{"compound": "Li11CuZr4Nb4Te8O48", "space_group": "P1", "method": "r²SCANh", "computed band gap [eV]": 1.70}
{"compound": "Bi2GeO5", "space_group": "Cmc21", "method": "r2SCAN", "depth of the self-trapped hole's level [eV]": 1.16, "hole self-trapping energy [eV]": 0.38}
{"compound": "Cs1 Mg1 Sb1", "space_group": "P4/nmm", "method": "r2SCAN", "bulk modulus [GPa]": 19}
{"compound": "B5 La2 Os3 (110) surface", "space_group": "C2", "method": "r²SCAN+rVV10", "surface energy [J/m2]": 1.20}
{"compound": "Be4 Cd1 Mg1 Te8 Zn2", "space_group": "P4̄", "system": "carriers: holes", "method": "HSE06 with spin-orbit coupling where it matters, averaged at 300 K, over all directions", "mean hole mass in HSE06 [mₑ]": 0.49}
{"compound": "Se4 Te2 W3", "space_group": "Cmcm", "method": "r²SCAN+rVV10", "formation energy [eV/atom]": -0.43}
{"compound": "O6 Rh3 Tl1", "space_group": "Cmcm", "method": "r2SCAN", "remark": "the magnetic order is undecided", "net magnetic moment [μB/atom]": 0.06}
{"compound": "Cu2 Nd1 O7 Sr2", "space_group": "I4/mmm", "method": "r2SCAN", "formation energy [eV/atom]": -2.11}
{"compound": "Ba1 Cd1 O1", "space_group": "P4/nmm", "method": "r2SCAN", "net magnetic moment [μB/atom]": 0.00}
{"compound": "Ca7 Ga16 Pt1 S16 Se16", "space_group": "P2", "system": "element: Pt", "method": "a learned potential, harmonic, on a structure that the potential relaxed and DFT didn't", "lowest optical phonon at Γ (negative if imaginary) by a learned potential [cm⁻¹]": 47, "highest phonon at Γ without the LO shift by a learned potential [cm⁻¹]": 405, "lowest phonon among the waves that double the cell (negative if imaginary) by a learned potential [cm⁻¹]": 22, "most imaginary phonon (negative, or 0 if there is none) by a learned potential [cm⁻¹]": 0, "top of the phonon spectrum by a learned potential [cm⁻¹]": 406, "mean phonon frequency by a learned potential [cm⁻¹]": 189}
{"compound": "Au2 Ca2 Cl1 O4 Y1 (0001) surface", "space_group": "P3̄m1", "system": "different surface termination", "method": "r2SCAN", "remark": "may be polar", "surface energy [J/m2]": 1.81}
{"compound": "Mg1 O16 Sr8 V3", "space_group": "C2/m", "method": "r²SCAN+U", "largest atomic moment [μB]": 0.73, "magnetisation [T]": 0.00, "lead of parallel spins over the best other order [meV per magnetic atom]": -1}